Dicarbonyl(cyclopentadienyl)(ethyl)ruthenium adsorbed on a full inhibitor layer of acetic acid (bound by AcOH + OH* → C2H3O2* + H2O; 3.4 per nm²), less one molecule per cell, on amorphous SiO2 surface with an OH density of 4.1 nm⁻² (simulation cell cross-section 1.45 nm²) was studied in r2SCAN+rVV10 (remark: one patch of a glass that a learned potential made; the slab has a lower form), where its shortest distance from the molecule's O to an inhibitor's C equals 2.86 Å, its Δz of the precursor's Ru from the undisturbed layer's top heavy atom, positive above it equals -0.1 Å and its Bader net charge of the adsorbate equals 0.00 e.